HSE06 predicts that Ag3RbTe2 in C2/m, monoclinic has a calculated bandgap of 2.60 eV. HISS gives Hf3Zr2MnGaSb2 in Amm2 a calculated bandgap of 0.00 eV. HSE06 gives Hf3NTi in Amm2, orthorhombic a calculated bandgap of 0.00 eV. LDA gives CaO6RaSbSc in F-43m, cubic a calculated bandgap of 3.61 eV.